First-principles data

- tetragonal ordered BeS<sub>0.5</sub>Se<sub>0.5</sub> (I-42d): PET-OMat-S (machine-learned potential) elastic modulus C<sub>44</sub> 73.84 GPa, Poisson's ratio from the Hill-averaged bulk and shear moduli 0.212, polycrystalline P-wave velocity 6.935 km s⁻¹, polycrystalline transverse sound velocity 4.192 km s⁻¹, Debye temperature (elastic) 549.0 K
- rhombohedral In<sub>3</sub>Ga<sub>2</sub>Al<sub>2</sub>As<sub>7</sub> (R3m): PET-OMat-S+D3(BJ) (machine-learned potential) elastic modulus C<sub>44</sub> 25.84 GPa, Poisson's ratio from the Hill-averaged bulk and shear moduli 0.291, theoretical Vickers hardness (H<sub>v</sub>, empirical model) 4.512 GPa, polycrystalline P-wave velocity 4.507 km s⁻¹, polycrystalline transverse sound velocity 2.447 km s⁻¹, Debye temperature (elastic) 277.1 K
- tetragonal Ni<sub>2</sub>CuGa (P4/mmm): PET-OMat-S (machine-learned potential) elastic modulus C<sub>44</sub> 105.2 GPa, Poisson's ratio from the Hill-averaged bulk and shear moduli 0.309, polycrystalline P-wave velocity 5.438 km s⁻¹, polycrystalline transverse sound velocity 2.857 km s⁻¹, Debye temperature (elastic) 419.0 K
- CoPd7 (I4/mmm): MACE-MPA-0 (machine-learned potential) elastic modulus C<sub>44</sub> 86.90 GPa, Poisson's ratio from the Hill-averaged bulk and shear moduli 0.334, polycrystalline P-wave velocity 4.546 km s⁻¹, polycrystalline transverse sound velocity 2.270 km s⁻¹, Debye temperature (elastic) 307.4 K
- trigonal BAl<sub>3</sub>SbAs<sub>3</sub> (P3m1): PET-OMAD-S (machine-learned potential) elastic modulus C<sub>44</sub> 31.59 GPa, Poisson's ratio from the Hill-averaged bulk and shear moduli 0.304, theoretical Vickers hardness (H<sub>v</sub>, empirical model) 4.707 GPa, polycrystalline P-wave velocity 5.159 km s⁻¹, polycrystalline transverse sound velocity 2.740 km s⁻¹, Debye temperature (elastic) 325.8 K
- trigonal Ti<sub>3</sub>Co<sub>2</sub>Cu (P-3m1): EAM (force field) elastic modulus C<sub>44</sub> 31.57 GPa, Poisson's ratio from the Hill-averaged bulk and shear moduli 0.384, polycrystalline P-wave velocity 5.143 km s⁻¹, polycrystalline transverse sound velocity 2.229 km s⁻¹, Debye temperature (elastic) 308.5 K
- tetragonal BaCuSn<sub>3</sub> (I4mm): MACE-MPA-0 (machine-learned potential) elastic modulus C<sub>44</sub> 21.23 GPa, Poisson's ratio from the Hill-averaged bulk and shear moduli 0.344, polycrystalline P-wave velocity 3.215 km s⁻¹, polycrystalline transverse sound velocity 1.569 km s⁻¹, Debye temperature (elastic) 173.8 K
- tetragonal Pt<sub>4</sub>Zn<sub>3</sub>Al (I4/mmm): SevenNet-l3i5 (machine-learned potential) elastic modulus C<sub>44</sub> 35.36 GPa, Poisson's ratio from the Hill-averaged bulk and shear moduli 0.405, polycrystalline P-wave velocity 4.035 km s⁻¹, polycrystalline transverse sound velocity 1.610 km s⁻¹, Debye temperature (elastic) 222.0 K